When ordered WS₁.₅Se₀.₅ (#8) (ε_biax = +1% in the (100) plane) is calculated with PET-OMAD-S+D3(BJ) (machine-learned potential), the E(ε) − E(0) is 3.188 meV/atom and the mean biaxial stress (tension positive) is 2.966 GPa.